| Formula | Space group | Method | Result |
|---|---|---|---|
| Y3Fe7Ni2 | R-3m | DFT (r2SCAN) | formation energy -0.1 eV/atom |
| Y4ZrIn5 | P4/mmm | DFT (r2SCAN) | electrons per atom (filled shells, Y 4d) 2.1; band centre from the Fermi level (filled shells, Y 4d) -1.86 eV; electrons per atom (filled shells, Zr 4d) 3.1; band centre from the Fermi level (filled shells, Zr 4d) -1.52 eV; electrons per atom (filled shells, In 5s) 1.1; band centre from the Fermi level (filled shells, In 5s) -5.85 eV |
| Ag2Au3 | P-1 | DFT (r2SCAN) | resistivity times mean free path along worst axis 11.4 ×10⁻¹⁶ Ω m² |
| GdCrPoO6 | P-31c | DFT (r2SCAN) | volume 13 Å³/atom |
| La4Sn2Si | C2/m | DFT (r2SCAN) | resistivity times mean free path along worst axis 77.8 ×10⁻¹⁶ Ω m²; spin polarisation of current 22 % |
| Pd2Pt8Ge | C2/m | DFT (r2SCAN) | electrons per atom (filled shells, Ge 4p) 2.6; band centre from the Fermi level (filled shells, Ge 4p) -5.51 eV |
| Sr3Cu2In4 | C2/m | DFT (r2SCAN) | electrons per atom (filled shells, Cu 3d) 9.8; band centre from the Fermi level (filled shells, Cu 3d) -2.54 eV; electrons per atom (filled shells, In 5s) 1.4; band centre from the Fermi level (filled shells, In 5s) -5.31 eV; electrons per atom (filled shells, In 5p) 2.7; band centre from the Fermi level (filled shells, In 5p) -1.66 eV |
| spinel Ho2MgSe4 | - | r²SCAN+rVV10 shifted to the HSE06 gap | direct absorption at 589 nm 0.00 per μm; efficiency of an ideal solar cell 0.5 μm thick by direct absorption 4.7 % |
| Sc2Cr3Si4 | P41212 | DFT (r2SCAN) | nearest neighbours (Cr–Si) 2.42 Å; nearest neighbours (Sc–Si) 2.67 Å |
| TlCl4 | C2/m | r²SCAN+rVV10 shifted to the HSE06 gap | refractive index at long wavelengths 1.82; electronic permittivity 3.32; refractive index at 589 nm 1.88; birefringence at long wavelengths 0.084; birefringence at 589 nm 0.088; Abbe number 16 |
| Rb3SnBr6 | R-3 | r²SCAN+rVV10 | calculated band gap 0.5 eV |
| Ce2HTe2F | P-6m2 | DFT (r2SCAN) | formation energy -2.2 eV/atom |
| Y5Sb4Te | Immm | r²SCAN+rVV10 | electrons per atom (filled shells, Y 4d) 2.0; electrons per atom (filled shells, Sb 5s) 1.5; band centre from the Fermi level (filled shells, Sb 5s) -9.64 eV; electrons per atom (filled shells, Sb 5p) 3.9; band centre from the Fermi level (filled shells, Sb 5p) -2.76 eV; electrons per atom (filled shells, Te 5s) 1.6 |
| Sr3Cr2O6 | I4/mmm | r²SCAN+U | largest spin moment within a sphere 2.30 μB |
| Cs2CdNp2Se6 | C2/m | hybrid DFT (HSE06) | calculated least direct gap 2.36 eV |
| ZrIn | I41/amd | DFT (r2SCAN) | interband ε2 (3 eV) 14; interband ε2 (5 eV) 9.4 |
| Sc2Co5GaB2 | P4/mbm | DFT (r2SCAN) | elastic constant (C11) 338 GPa; elastic constant (C12) 119 GPa; elastic constant (C13) 110 GPa; elastic constant (C33) 321 GPa; elastic constant (C44) 119 GPa; elastic constant (C66) 126 GPa |
| Sc8Co2In | C2/m | DFT (r2SCAN) | nearest neighbours (Sc–Co) 2.51 Å; nearest neighbours (Sc–In) 3.10 Å |
| La4AuGeN | Cmcm | DFT (r2SCAN) | quadrupole coupling size (N) 1.31 MHz; highest NQR line (N) 1.00 MHz |
| SrSn2F6 | C2/c | DFT (r2SCAN) | energy above hull 38 meV/atom; cohesive energy 4.51 eV/atom; density 4.76 g/cm³; formation energy with spin-orbit coupling -2.988 eV/atom |
| PtSnO4 | I41md | DFT (r2SCAN) | energy above hull 18 meV/atom; cohesive energy 4.61 eV/atom; density 9.10 g/cm³; formation energy with spin-orbit coupling -1.242 eV/atom |
| Ba3Ag2Sn2 | C2/m | DFT (r2SCAN) | bulk modulus 31 GPa |
| Am2OI3 | C2/m | r²SCAN+rVV10 | site moments (O) -0.11 μB |
| Zr2InB2 | Cmmm | DFT (r2SCAN) | shear modulus 81.7 GPa; Young's modulus 199 GPa; Poisson ratio 0.22; density 6.89 g/cm³; hydrostatic bulk modulus 104 GPa; universal anisotropy index 2.9 |